Formula & Symmetry & System & Theory & Remark & Result \\
\hline
NaNi2Al9 & P6/mmm, hexagonal & - & DFT (r2SCAN) & - & volume 17 A^3/atom \\
Ca4Ag3In & R-3m & - & DFT (r2SCAN) & - & theoretical band-gap energy 0.0 eV \\
KSCN (potassium rhodanide) & Pbcm, orthorhombic & - & DFT (r2SCAN) & - & bulk elastic modulus 19 GPa \\
TaNb6Au & Pm-3 & - & DFT (r2SCAN) & - & magnetic moment per atom 0.0 Bohr magnetons per atom \\
Sc3TiO & Pm-3m, cubic & no spin & r2SCAN+rVV10 & - & formation energy from the elements -1.2 eV/atom \\
Mg15Zn8GeSe16S8 & P1, triclinic & - & r2SCANh & - & formation energy from the elements -1.3 eV/atom \\
Nb3As & P4_2/n, tetragonal & - & DFT (r2SCAN) & - & bulk elastic modulus 192 GPa \\
TiCuGa2(101) slab & P4/mmm, tetragonal & - & r2SCAN+rVV10 & - & surface energy γ 2.0 J/m² \\
Ta14AuS2 & R-3 & - & DFT (r2SCAN) & - & theoretical band-gap energy 0.0 eV \\
Tm2GaGe & P2_1/m, monoclinic & - & DFT (r2SCAN) & - & volume 22 A^3/atom \\
Ga2GeS & I-42d, tetragonal & - & DFT (r2SCAN) & no self-trapped carrier was found & STH binding energy 0.00 eV \\
CsBiO2 & C2/c, monoclinic & - & hybrid DFT (HSE06) & - & theoretical minimum direct energy gap 3.43 eV; theoretical E_gap with SO coupling 3.35 eV; density 6.13 g/cm³; energy above the lowest-energy combination of other phases -21 meV/atom \\
Pb3TeSe2(10-12) slab & P-3m1, trigonal & - & r2SCAN+rVV10 & about 0.5 eV less on a face of like energy & EA (semi-local DFT) 3.87 eV; ionization potential (semilocal DFT) 4.61 eV \\
Sr2Ti6O11N2 & C2/m, monoclinic & - & DFT (r2SCAN) & - & formation energy from the elements -3.1 eV/atom \\
Ba16Cu32O31Se & Imm2 & - & hybrid DFT (HSE06) & - & theoretical band-gap energy 2.6 eV \\
LaPd2Al3 & P6/mmm & - & DFT (r2SCAN) & - & formation energy from the elements -0.9 eV/atom \\
SrZn2O3 & Immm, orthorhombic & - & hybrid DFT (HSE06) & - & frequency of the most intense Raman mode above 50 cm⁻¹ calculated with HSE06 383 cm⁻¹; HSE06 differential Raman cross section per unit volume of the most intense peak above 50 cm⁻¹ 24.6 10⁻⁹ per cm and steradian; HSE06 Raman efficiency summed over all non-longitudinal modes above 50 cm⁻¹ 45.5 10⁻⁹ per cm and steradian; strongest-peak-to-total Raman area ratio A_peak/A_total (HSE06) 54 %; highest zone-centre vibrational wavenumber from HSE06, excluding the LO shift 589 cm⁻¹ \\
Li2SiF6 & P321 & - & G0W0 from r2SCAN & - & theoretical minimum direct band gap (G0W0+SOC) 14.45 eV; theoretical energy difference between the lowest direct and fundamental quasiparticle gaps (G₀W₀ including spin–orbit coupling) 0.00 eV \\
Ba2Zr3S8 & C2/m & - & hybrid DFT (HSE06) & - & theoretical band-gap energy 2.4 eV \\
NaMnFe2(PO4)3 & C2/c & (110) surface & r2SCAN+U & - & ΔE_ads(H2O) at a metal/metalloid cation site -1.06 eV; ΔE_ads(CO) at a metal/metalloid cation site -0.45 eV; cation-site adsorption energy of CO relative to that of H2O 0.60 eV \\
Nd2BC & C2/m & - & vdW-DF3-opt2 & - & density 6.11 g/cm³; energy above the lowest-energy combination of other phases 2 meV/atom; density of states at the Fermi energy 0.60 per eV per atom \\
Y6Bi17IrO36 & P1, triclinic & - & DFT (r2SCAN) & - & bulk elastic modulus 54 GPa \\
W2N (ditungsten nitride) & P6_3/mmc, hexagonal & - & r2SCAN+rVV10 & - & elongation of the Wulff shape 1; ECS flatness 1.11; dominant facet family's share of the equilibrium crystal shape (ECS) area 20 %; average surface energy γ_avg of the Wulff particle 3.44 J/m²; formation energy of a 5-nanometer particle 0.021 eV/atom; sphericity (Wulff construction) 0.96 \\
ScTa2Al4 & I4/mmm & - & DFT (r2SCAN) & - & rms Fermi velocity 5.49 10⁵ m/s; a-axis plasma energy ħω_p 3.82 eV; unscreened plasma frequency along b 3.82 eV; plasma frequency ω_p along c 4.10 eV \\